Q: What does EAM (force field) give for W₂AuPd₃ (space group Pmm2) ([001] axis strained by +2.4%, remaining dimensions unchanged)?
A: The frequency of the lowest Γ-point optical mode (negative values denote imaginary frequencies) is 22.07 cm^-1.

Q: What does PET-OMAD-S (machine-learned potential) give for Cd₅SSe₃Te (space group R3m) (pressurized to 4 GPa)?
A: The frequency of the lowest Γ-point optical mode (negative values denote imaginary frequencies) is 13.16 cm^-1.

Task: estimate the r²SCAN result for Hg₂SiGePAs₃ (space group P1).
Answer: frequency of the lowest Γ-point optical mode (negative values denote imaginary frequencies) 29.45 cm^-1

Q: What does GGA-PBEsol give for Al2NP (space group P3m1) (at 3 GPa)?
A: The frequency of the lowest Γ-point optical mode (negative values denote imaginary frequencies) is 57.45 cm^-1.

Task: estimate the r²SCAN result for V₂Cr₃ (space group I4/mmm) (+1% biaxial strain in (110), no Poisson relaxation).
Answer: frequency of the lowest Γ-point optical mode (negative values denote imaginary frequencies) 123.2 cm^-1

Task: estimate the DFT-LDA result for 4H-Ge (space group P6₃/mmc) ([11-20] axis strained by -2.4%, remaining dimensions unchanged).
Answer: frequency of the lowest Γ-point optical mode (negative values denote imaginary frequencies) 46.22 cm^-1

Task: estimate the GGA-PBEsol result for Nb₅Ta (space group C2/m).
Answer: frequency of the lowest Γ-point optical mode (negative values denote imaginary frequencies) 107.7 cm^-1

Task: estimate the r²SCAN result for SrCoF6 (space group R-3m) (+2.25% uniaxial strain along [1-100]).
Answer: frequency of the lowest Γ-point optical mode (negative values denote imaginary frequencies) -40.61 cm^-1